Simulation summary

Within DFT-r2SCAN, Rb$_2$Na$_2$IrO$_4$ (rubidium sodium iridium oxide) (#14) is found to have an unsigned on-site spin magnetic moment (Ir, w/ SOC) of 1.13 μ_B and an unsigned on-site spin magnetic moment (O, w/ SOC) of 0.26 μ_B.